DFT results

Crystal; Symmetry; Case; Theory; Average volume per atom [Å³ per atom]
WTiN; Cm, No. 8; ε_biax = -2.25% in the (001) plane; DFT-PBEsol; 12
SnZrHfS6; P3m1, No. 156; ε_biax = -1% in the (0001) plane; PET-OMAD-S+D3(BJ) (machine-learned potential); 20